DFT results

| crystal | symmetry | case | theory | result | observed |
|---|---|---|---|---|---|
| Ti2Sr2Sb2OF2 | I4/mmm | (001)-plane biaxial strain: +1.5% | PET-OMat-S (machine-learned potential) | V/N 20.5 Å³/atom | - |
| copper aluminum sulfide | R-3m | - | mBJ | orientationally averaged effective hole mass (harmonic average) 1.981 m0 | CuAlS2 (I-42d): hole mass 1.1 m_e (single crystal, heavy holes, topmost valence band V1, from exciton translation mass 1.0-1.3, exciton reflectivity analysis) |